Calculated properties

We ran one-shot HSE06 on r²SCAN+rVV10 orbitals and geometries on an unsupported 6-cation-layer (001) slab cleaved from ferroelectric o-HfO$_{2}$ (Pca21) (polar axis c, 1×2 cell, with 2 × (OH⁻ added on the positive face and H⁺ added on the negative face), doped with 1 Al for Hf and 1 interstitial H per 52 Å² cell, dopants in the outermost cation layer at the polarization's negative face) (remark: the same calculation in r2SCAN+rVV10 missed its lab check) and found that its segregation energy from the film's middle (negative if favorable) is -1.595 eV per Al.